Calculations on one O atom filling a monovacancy 4.0 Å beneath the Rh(110) surface (O displaced from the lattice site after relaxation) with RPBE on rescaled rev-vdW-DF2 geometries (remark: the same calculation in rev-vdW-DF2 missed its lab check on pure metals) yield a ΔE for host + H2O(g) → host with O replacing one Rh + H2(g) + Rh(s) of 3.77 eV and a solute segregation energy (zero at the corresponding site 5.2 Å deep, negative where this site is more stable) of 0.04 eV.
Calculations on Zn in place of one Mo atom 5.0 Å below the Si-terminated tetragonal MoSi2(112) surface with rev-vdW-DF2 (remark: this method missed its lab check on pure metals) yield a reaction energy ΔE for host + Zn(s) → Zn-substituted host + Mo(s) of 3.33 eV.
With RPBE on rescaled rev-vdW-DF2 geometries, we obtain for Rh in place of one Ni atom 4.0 Å below the Ni/Si-terminated NiSi(111) surface (axes b < a < c) (remark: the same calculation in rev-vdW-DF2 missed its lab check on pure metals) a reaction energy for substituting Rh for Ni, consuming solid Rh and forming ferromagnetic solid Ni of -0.52 eV.
With r2SCAN+rVV10 on rescaled rev-vdW-DF2 geometries, we obtain for Si-terminated C54-TiSi2(111) with one outermost-layer Si atom replaced by Ti (axis convention a < b < c, Ti relaxes away from the substitutional site) (remark: the same calculation in rev-vdW-DF2 missed its lab check on pure metals; the clean surface is partly reconstructed) a reaction energy ΔE for host + Ti(s) → Ti-substituted host + Si(s) of 0.94 eV and a solute segregation energy (zero at the corresponding site 4.4 Å deep, negative where this site is more stable) of 0.18 eV.
Calculations on Sn in place of one Co atom in the top plane of the Co/Si-terminated CoSi2(110) surface (Sn relaxes off the site) with BEEF-vdW on rescaled rev-vdW-DF2 geometries (remark: the same calculation in rev-vdW-DF2 missed its lab check on pure metals) yield a substitution energy (Sn taken from solid α-Sn, Co returned to ferromagnetic solid Co) of 0.51 eV and a solute segregation energy (zero at the corresponding site 3.8 Å deep, negative where this site is more stable) of -3.34 eV.
Calculations on one O atom filling a monovacancy 3.7 Å beneath the Cu(110) surface (O displaced from the lattice site after relaxation) with r2SCAN+rVV10 on rescaled rev-vdW-DF2 geometries (remark: the same calculation in rev-vdW-DF2 missed its lab check on pure metals) yield a ΔE for host + H2O(g) → host with O replacing one Cu + H2(g) + Cu(s) of 2.60 eV.
Calculations on the RuAl(110) slab with one Ge atom substituted at the Ru site 4.2 Å below its Al/Ru-terminated surface with rev-vdW-DF2 (remark: this method missed its lab check on pure metals) yield a reaction energy ΔE for host + Ge(s) → Ge-substituted host + Ru(s) of 1.01 eV.
Calculations on one Ge atom filling a monovacancy 2.1 Å beneath the Ru(0001) surface with rev-vdW-DF2 (remark: this method missed its lab check on pure metals) yield a reaction energy ΔE for host + Ge(s) → Ge-substituted host + Ru(s) of 0.19 eV and a solute segregation energy (zero at the corresponding site 4.2 Å deep, negative where this site is more stable) of -0.12 eV.
With rev-vdW-DF2, we obtain for the Si-terminated NbSi2(10-12) surface with one Si atom at 0.4 Å depth replaced by I (I displaced from the lattice site after relaxation) (remark: this method missed its lab check on pure metals) a reaction energy for substituting I for Si, consuming HI(g) and yielding ½ H2(g) and Si(s) of -1.42 eV and a solute segregation energy (zero at the corresponding site 4.1 Å deep, negative where this site is more stable) of -4.32 eV.
With RPBE on rescaled rev-vdW-DF2 geometries, we obtain for stepped Mo(321) with one Mo atom at a depth of 4.0 Å replaced by Ag (remark: the same calculation in rev-vdW-DF2 missed its lab check on pure metals) a reaction energy ΔE for host + Ag(s) → Ag-substituted host + Mo(s) of 1.92 eV.
With r2SCAN+rVV10 on rescaled rev-vdW-DF2 geometries, we obtain for Ga in place of one Ir atom 4.6 Å below the stepped Ir(211) surface (remark: the same calculation in rev-vdW-DF2 missed its lab check on pure metals) a ΔE_sub (Ga from GaH3(g) − 3/2 H2(g), Ir to Ir(s)) of -1.88 eV.
With rev-vdW-DF2, we obtain for Ru/Si-terminated CsCl-type RuSi(110) with one Ru atom replaced by Cu at a depth of 0.2 Å (remark: this method missed its lab check on pure metals) a reaction energy ΔE for host + Cu(s) → Cu-substituted host + Ru(s) of 0.93 eV and a solute segregation energy (zero at the corresponding site 4.2 Å deep, negative where this site is more stable) of -1.24 eV.